Formula  Case  Method  Remark  Gibbs energy rise at 25 °C (between the two points that set ωB97M-V's barrier) [kJ/mol]
Ga(OH)2(H2O)–OGa(OH)2(H2O) + H3O⁺(aq) (Ga–O acid hydrolysis, Ga2O3 cluster model)  hydrolytic pathway, 1 M etchant, 3 added explicit waters  B3LYP-D4/C-PCM  this method missed its lab check; the metal has fewer neighbors than in many solids, so may react far more easily than its film; the metal may hold too few waters; ωB97M-V's barriers on metals are below measured ones; forms with a further bridge, which can be much lower, were left out  31.5
the aqueous oxidation of the Si-Si bond of SiF3-SiH2CH3 (a cluster model of carbon-doped silicon) by H2O2  3 further explicit waters, etchant at 1 mol/L, multistep oxidation  B3LYP-D4/C-PCM  this method missed its lab check  56.0
aqueous-phase oxidation of the Si-H bond of an edge Si(OH)-H unit of a Si₁₀ cage cut from crystalline silicon and terminated with H, as on Si(100), by NH3-containing H2O2  3 additional explicit water molecules, 1 M preassociated etchant, stepwise oxidation  B3LYP-D4/C-PCM  this method missed its lab check  73.9
Zn–S bond cleavage in Zn(OH)(H2O)2-SH (a cluster model of ZnS) by HF in aqueous solution  3 additional explicit waters, etchant concentration 1 mol/L, via initial coordination of the entering group to the metal  B3LYP-D4/C-PCM  this method missed its lab check; the metal has fewer neighbors than in many solids, so may react far more easily than its film; the metal may hold too few waters; ωB97M-V's barriers on metals are below measured ones  78.1
aqueous cleavage of the Si-O bond of the silicon oxynitride cluster model Si(NH2)2(OH)-OSiH3 by OH⁻ with N(CH3)4⁺  1 M pre-complexed etchant, +3 explicit H2O, associative route  B3LYP-D4/C-PCM  this method missed its lab check  61.3
oxidative attack of aqueous ClO⁻ on the Si–Ge bond of the SiH(OH)2–GeH3 cluster model of SiGe  stepwise oxidative pathway, 1 M etchant, 3 added explicit waters  B3LYP-D4/C-PCM  this method missed its lab check; only the oxidant's O transfer was searched, and its Cl transfer may be much faster; ωB97M-V's barriers for Ge and SiGe are far above those from measured etch rates  32.4
the aqueous cleavage of the Ge-Si bond of GeH(SiH3)2-SiH3 (a cluster model of SiGe) by OH⁻ with N(CH3)4⁺  3 further explicit waters, etchant at 1 mol/L, its parts already together, direct path with no adduct  B3LYP-D4/C-PCM  this method missed its lab check; ωB97M-V's barriers for Ge and SiGe are far above those from measured etch rates  122.5
the aqueous oxidation of the Zn-S bond of Zn(OH)(H2O)2-SH (a cluster model of ZnS) by Br2  3 further explicit waters, etchant at 1 mol/L, multistep oxidation  B3LYP-D4/C-PCM  this method missed its lab check; the metal has fewer neighbors than in many solids, so may react far more easily than its film; the metal may hold too few waters; ωB97M-V's barriers on metals are below measured ones  51.8